Calculated properties

Formula; Case; Theory; Length of the reacting Mo–N bond in the first reactant [angstrom]; BO_Mayer(Mo–N) of the reacting bond in reactant 1; First reactant's Hirshfeld charge on molybdenum [e]; Separation between the H and O atoms of the second reactant's reacting bond [angstrom]; Mayer bond order (MBO) of the reactive H–O bond in the second reactant
gas-phase reaction Mo((CH3)3CN)2(N(CH3)2)2 + SiH3OH → Mo((CH3)3CN)2(N(CH3)2)(OSiH3) + HN(CH3)2; "second reactant: a molecular model of a lone silanol, in its smallest model; surface modeled: silica"; ωB97X-D3(BJ); 1.96; 0.81; 0.76; 0.96; 0.94